First-principles data

crystal & space group & method & formation energy [eV per atom] \\
\hline
YCd4O(BO3)3 & Cm & B3LYP & -2.2 \\
monoclinic sodium metathioantimonite & C2/c & revPBE & -0.7 \\